Simulation summary

formula & symmetry & theory & result & observed \\
\hline
Y$_{2}$Bi$_{3}$O$_{6}$I$_{3}$ & Fmm2, no. 42 & r²SCAN+D4 & net magnetic moment 0.0 μB per atom & - \\
Ba$_{6}$Cr$_{5}$SiO$_{16}$ & R3, no. 146 & hybrid DFT (HSE06) & formation energy -2.6 eV per atom & - \\
Mg$_{3}$Sb$_{2}$ & P$\bar{3}$m1, no. 164 & hybrid DFT (HSE06) & theoretical band gap 0.6 eV & band gap = 0.82 eV (0 K) \\
BaFeO$_{3}$ & Cm, no. 8 & r²SCAN+U & formation energy -2.2 eV per atom & - \\